Computed values

crystal; space group; system; theory; remark; defect formation energy [eV]
Ge8SSe3Te4; Pm, #6; neutral S_Ge defect (site 4 of 8), 32-atom cell, from the pure elements; SevenNet-l3i5 (machine-learned potential); doubtful: it includes the strain energy of another functional's geometry; 1.15
Fe3Co; P4/nmm, #129; neutral V_Co defect, 32-atom cell, Co-rich; PBEsol; -; 2.13
Ba2NH; R3m; neutral H vacancy, 28-atom cell, from the pure elements; PBEsol; -; 0.96
Sc12TiIn3; P4/mmm; neutral O interstitial, 32-atom cell, from the pure elements; PBEsol; -; -6.37